Computed values

[DFT-r2SCAN] C-type scandium oxide, W_i (remark: this charge state isn't settled): d_NN(W–O) at q = +2 = 2.11 Å